First-principles data

| formula | symmetry | system | functional | resistivity at 300 K [μΩ cm] |
|---|---|---|---|---|
| ordered TiTa0.5Nb1.5 | P3m1, no. 156 | on the lattice of Ti2TaW3 | r2SCAN | 49.4 |